We ran DFT (r2SCAN) on Mg substituting for In in zinc-blende indium phosphide (ground-state configuration in each charge state) and found that its elastic dipole P at charge -1, Fermi level at the valence band maximum, with P_ij = P δ_ij (positive for expansion of the host) is -1.4 eV.
We ran DD-r²SCAN on As on Se's site in zinc-blende ZnSe [F-43m] (in its lowest form at each charge) (remark: not checked against measurements) and found that its elastic dipole P at charge -1, Fermi level at the valence band maximum, with P_ij = P δ_ij (positive for expansion of the host) is 0.1 eV.
When substitutional S in α-germanium (ground-state configuration in each charge state) is calculated with hybrid DFT (HSE06), the elastic dipole P at charge +1, Fermi level at the valence band maximum, with P_ij = P δ_ij (positive for expansion of the host) is 2.4 eV.
We ran HSEsol on Bi substituting for B in cubic boron arsenide [F4̄3m] (ground-state configuration in each charge state) (remark: not checked against measurements) and found that its elastic dipole P at charge +1, Fermi level at the valence band maximum, with P_ij = P δ_ij (positive for expansion of the host) is 26.0 eV.
When Au on Si's site in 3C-SiC [F-43m] (in its lowest form at each charge) is calculated with DD-r²SCAN (remark: the spin is unsure; not checked against measurements), the isotropic elastic dipole in charge state 0 (positive for lattice expansion) is 12.9 eV.
When Al substituting for Zn in ZnTe (zinc telluride) [F4̄3m] (ground-state configuration in each charge state) is calculated with DD-r²SCAN (remark: not checked against measurements), the elastic dipole P at charge +1, Fermi level at the valence band maximum, with P_ij = P δ_ij (positive for expansion of the host) is 2.1 eV.
When interstitial Cr in CaF2 [Fm-3m] (in the lowest form on its migration path) is calculated with DFT-PBEsol (remark: depends on the cell's size; the supercell may bias an open shell's anisotropy; not checked against measurements), the elastic dipole P at charge +1, Fermi level at the valence band maximum, with P_ij = P δ_ij (positive for expansion of the host) is 7.4 eV.
When an Ag interstitial in sphalerite (zinc sulphide) (at the energy minimum of the migration path) is calculated with hybrid DFT (HSE06) (remark: a rival form or path lies close; not checked against measurements), the elastic dipole P at charge +1, Fermi level at the valence band maximum, with P_ij = P δ_ij (positive for expansion of the host) is 9.0 eV.